Calculated properties

Ga2MgSrZn2 in P-3m1 | r2SCAN meta-GGA | imaginary part of the interband dielectric function at 0.5 eV 54 | imaginary part of the interband dielectric function at 0.75 eV 22 | imaginary part of the interband dielectric function at 1 eV 18 | imaginary part of the interband dielectric function at 1.25 eV 15 | imaginary part of the interband dielectric function at 1.5 eV 18 | imaginary part of the interband dielectric function at 2 eV 27
ZrTiC in C2/m | r2SCAN meta-GGA | imaginary part of the interband dielectric function at 0.5 eV 45 | imaginary part of the interband dielectric function at 0.75 eV 36 | imaginary part of the interband dielectric function at 1 eV 26 | imaginary part of the interband dielectric function at 1.25 eV 26 | imaginary part of the interband dielectric function at 1.5 eV 22 | imaginary part of the interband dielectric function at 2 eV 13
SbSn4Sr3 in I4/mcm | r2SCAN meta-GGA | imaginary part of the interband dielectric function at 0.5 eV 22 | imaginary part of the interband dielectric function at 0.75 eV 12 | imaginary part of the interband dielectric function at 1 eV 19 | imaginary part of the interband dielectric function at 1.25 eV 28 | imaginary part of the interband dielectric function at 1.5 eV 26 | imaginary part of the interband dielectric function at 2 eV 20
MgNi2P in Pnma | r2SCAN meta-GGA | imaginary part of the interband dielectric function at 0.5 eV 45 | imaginary part of the interband dielectric function at 0.75 eV 33 | imaginary part of the interband dielectric function at 1 eV 26 | imaginary part of the interband dielectric function at 1.25 eV 27 | imaginary part of the interband dielectric function at 1.5 eV 21 | imaginary part of the interband dielectric function at 2 eV 18
Au8Bi3Ca in R3m | r2SCAN meta-GGA | imaginary part of the interband dielectric function at 0.5 eV 71 | imaginary part of the interband dielectric function at 0.75 eV 48 | imaginary part of the interband dielectric function at 1 eV 39 | imaginary part of the interband dielectric function at 1.25 eV 36 | imaginary part of the interband dielectric function at 1.5 eV 35 | imaginary part of the interband dielectric function at 2 eV 28
La2SrZn3 in P4/mmm | r2SCAN meta-GGA | imaginary part of the interband dielectric function at 0.5 eV 76 | imaginary part of the interband dielectric function at 0.75 eV 45 | imaginary part of the interband dielectric function at 1 eV 39 | imaginary part of the interband dielectric function at 1.25 eV 29 | imaginary part of the interband dielectric function at 1.5 eV 23 | imaginary part of the interband dielectric function at 2 eV 18
ScRuSn in Cmcm | r2SCAN meta-GGA | imaginary part of the interband dielectric function at 3 eV 15 | imaginary part of the interband dielectric function at 5 eV 9.3
Sr2Ir3PdSb4 in P-4m2 | r2SCAN meta-GGA | imaginary part of the interband dielectric function at 0.5 eV 48 | imaginary part of the interband dielectric function at 0.75 eV 53 | imaginary part of the interband dielectric function at 1 eV 29 | imaginary part of the interband dielectric function at 1.25 eV 24 | imaginary part of the interband dielectric function at 1.5 eV 19 | imaginary part of the interband dielectric function at 2 eV 7.8
Mg2Zn5 in Ibam | r2SCAN meta-GGA | imaginary part of the interband dielectric function at 0.5 eV 145 | imaginary part of the interband dielectric function at 0.75 eV 83 | imaginary part of the interband dielectric function at 1 eV 46 | imaginary part of the interband dielectric function at 1.25 eV 39 | imaginary part of the interband dielectric function at 1.5 eV 34 | imaginary part of the interband dielectric function at 2 eV 34
Bi2Ir in P21/c | r2SCAN+rVV10 | imaginary part of the interband dielectric function at 0.5 eV 14 | imaginary part of the interband dielectric function at 0.75 eV 29 | imaginary part of the interband dielectric function at 1 eV 33 | imaginary part of the interband dielectric function at 1.25 eV 30 | imaginary part of the interband dielectric function at 1.5 eV 26 | imaginary part of the interband dielectric function at 2 eV 24
Ba2Ni2Ga3 in C2/m | r2SCAN meta-GGA | imaginary part of the interband dielectric function at 3 eV 11 | imaginary part of the interband dielectric function at 5 eV 6.6
YMgNiZn in F-43m | r2SCAN meta-GGA | imaginary part of the interband dielectric function at 3 eV 8.2 | imaginary part of the interband dielectric function at 5 eV 7.2